First-principles data

Task: estimate the r2SCAN meta-GGA result for an O vacancy with added Cl near the interface of orthorhombic HfO2(100) on amorphous SiO2 (d = 0.3 Å from interface 1, in the o-HfO2 region) (remark: one site in one model; the passivant doesn't stay bonded at the defect; includes a wider rearrangement of the stack; its depth differs with its charge; the same calculation in HSE06 missed its lab check).
Answer: defect charge transition energy (+3/+1) above the valence band edge of orthorhombic HfO2 0.68 eV